| crystal | system | theory | remark | E_rem, lowest value among the sites found, any ligands sourced from the surface [eV] |
|---|---|---|---|---|
| restructured form of adsorbate-free C54-TiSi2(001) after adsorbing 23.0 F per nm² | removal of one surface atom as Ti(g), surface unit cell of 1.57 nm² | r2SCAN+rVV10 | not checked against measurements; a rebuilt layer, which a real surface needn't reach; an upper bound; r2SCAN+rVV10's magnetism here may be an artefact | 6.88 |
| (10-10) surface of GaN, capped with one OH per top-layer Ga and one H per top-layer N, after uptake of 1.0 HCl per nm² | removal of one surface atom as NH3(g), surface unit cell of 0.99 nm² | RPBE//r2SCAN+rVV10 | not checked against measurements; a rebuilt layer, which a real surface needn't reach; an upper bound | 0.14 |
| otherwise clean, siloxane-terminated (0001) surface of α-quartz SiO2 at an adsorbed HCl coverage of 3.5 nm⁻² | removal of one surface atom as H2O(g), surface unit cell of 1.44 nm² | RPBE//r2SCAN+rVV10 | not checked against measurements; a rebuilt layer, which a real surface needn't reach; an upper bound | 0.76 |
| initially clean Si(111)-(2×2) adatom–rest-atom surface after adsorption of 10.4 Br atoms per nm² | removal of one surface atom as SiBr4(g), surface unit cell of 1.53 nm² | HSE06//r2SCAN+rVV10 | not checked against measurements; a rebuilt layer, which a real surface needn't reach; an upper bound | -0.46 |
| S adsorbed on clean Ge(100)-p(2×2) with tilted dimers, 1.6 atoms/nm² | removal of one surface atom as GeS(g), surface unit cell of 1.28 nm² | r2SCAN+rVV10 | not checked against measurements; a rebuilt layer, which a real surface needn't reach; an upper bound | 1.93 |
| diamond(100)-(2×1), with one H on each dimer atom, after replacing 4.0 H per nm² by Cl | removal of one surface atom as CCl(g), surface unit cell of 1.01 nm² | HSE06//r2SCAN+rVV10 | not checked against measurements; an upper bound | 9.51 |